Computed values

In-Ga-Zn oxide (amorphous, 1:1:4 metal atomic ratio), Zn atom (bonded to 4 O; 3.24 Å from the defect) at an O vacancy holding two H (charge +2; as one H on metal and a hydroxyl; the missing O was bonded to 2 In and 2 Zn; nearest metals In at 1.9 Å, Zn at 2.1 Å, Zn at 2.2 Å, Ga at 3.1 Å and In at 3.2 Å); HSE06 on r2SCAN geometries (remark: such values missed their lab check; a learned potential made the glass); nuclear quadrupole coupling constant C_Q of ⁶⁷Zn 39.4 MHz
interstitial O near the interface of SiO2 on Si0.75Ge0.25(001) strained to Si, 0.8 Å inside the Si0.75Ge0.25 from interface no. 2, bonded to 2 Si for the 0 charge state, to 2 Si for the -2 charge state; HISS (remark: one site in one model; shallow levels aren't counted); equilibrium defect charge state across the full band gap of Si0.75Ge0.25 0.00 e